Calculated properties

A sheet of In3GaS4 was studied in PBEsol (remark: doubtful), where its IP equals 6.4 eV. rhombohedral Li8VO6 (space group #148) (+1.5% biaxial strain in the (0001) plane) was studied in PBEsol, where its cell volume per atom equals 8 Å^3/atom. Within PBEsol, rhombohedral AsSbSTe2 (space group #160) is found to have a calculated energy gap of 0.0 eV. SnTaGe2 (space group P3m1) was studied in PBE, where its electronic density of states near the Fermi level (within about 0.2 eV) equals 0.652 states/eV per atom and its mean Fermi speed equals 3.127 10⁵ m/s. Within PET-OMAD-S+D3(BJ) (machine-learned potential), rhombohedral La3ScO6 (space group #146) (-0.8% biaxial strain in the (0001) plane) is found to have an energy difference ΔE with respect to the unstrained lattice of 1.549 meV per atom and a mean in-plane stress (negative in compression) of -1.592 GPa. trigonal PbCdS2 (space group #156) (on the lattice of PbCdSe2) was studied in PBEsol (remark: doubtful), where its harmonic mean of the directional hole effective masses equals 0.856 m_0. Sr2TiNbO6 (space group P4/mmm) was studied in LDA, where its electronic density of states near the Fermi level (within about 0.2 eV) equals 0.190 states/eV per atom. Within PBE, a two-dimensional structure of ZnBi2Te4 (+1.2% biaxial strain in its plane) is found to have an E_vac − E_CBM of 4.5 eV. Within HSE06@PBE, monoclinic NaLi7O4 (space group #8) (-0.5% biaxial strain in the (010) plane) is found to have a calculated energy gap of 6.1 eV. WMo (space group R-3m) (at 9 GPa) was studied in PBE, where its calculated energy gap equals 0.0 eV. Within PBEsol, tetragonal Ce2BiO2 (space group #139) (+3% biaxial strain in the (100) plane, other dimensions held) is found to have a total magnetic moment per atom of 0.2 μ_B/atom. Within PBEsol, orthorhombic FeNiBi2 (space group #65) (+2.4% uniaxial strain along [100]) is found to have a cell parameter a of 5.523 Å, a cell length b of 9.677 Å, a c-axis length of 8.840 Å, a calculated density of 11.23 g cm⁻³, an average nearest-neighbour interatomic distance of 2.729 Å and a shortest Ni–neighbor distance in the first coordination shell of 2.714 Å.